Simulation summary

Calculations on La on Zr's site next to a vacancy of O in ZrSiO4 (I41/amd) (charge 0, spin 1/2, about Cs symmetry, nucleus: O with 1 Si at 1.63 Å and 2 Zr at 2.13 to 2.34 Å, 3.3 Å from the atom with the most spin, mean of 2 alike) with HSE06 (remark: this charge is never the stable one) yield an isotropic part of the ¹⁷O hyperfine tensor of -4.09 MHz, a ¹⁷O anisotropic HFCC A_aniso (A∥ = A_iso + 2A_aniso) of -1.75 MHz, an atomic spin population (Voronoi partitioning) of 0.021 electrons, a s-orbital spin population in the atom's PAW sphere of 0.001 electrons and a l = 1 component of the spin population in the atom's PAW sphere of 0.007 electrons.
With optB88-vdW on rev-vdW-DF2 geometries, we obtain for an ordered monolayer of the carboxylic acid C7HF5O2 (R-COOH → RCOO* + ½ H2, R = pentafluorophenyl) on clean cobalt (0001) surface (3.17 molecules/nm², 2 per cell) (remark: not checked against measurements) a grafting energy per molecule from the vapour onto the ungrafted surface (favourable when negative) of -1.70 eV.
Calculations on the Li–C complex (Liᵢ–C_As) in GaAs (gallium monoarsenide) (trigonal C_3v center, charge q = 0) with RPBE at r²SCAN's lattice yield a Li-C bond distance at the defect in the 64-site cell with one k-point of 2.249 Å and a ⟨d(C–Ga)⟩ (defect C, 4 neighbors, 64-site cell, 1 k-point) of 2.091 Å.
Calculations on a Hf atom (bonded to 6 O at 2.10 to 2.29 Å and 1 N at 2.20 Å; bonded to the added N; 2.9 Å into the monoclinic HfO2(010) from the electrode's outer plane) at N on O's site (1.4 Å outside the electrode's outer plane) in a stack of Mo(110)/m-HfO₂(010)/Mo(110) MIM stack with PBEsol ΔSCF on r²SCAN geometries (remark: atoms' shifts narrowly missed their lab check; one small model of the interface; a final state screened by an electron from the metal, up to 1 eV under the poorly screened one; the oxide's binding energies are probably too high) yield a Hf 4f binding-energy shift from gaseous HfF₄ (Fermi-level reference for the solid, vacuum-level reference for the gas) of -8.79 eV.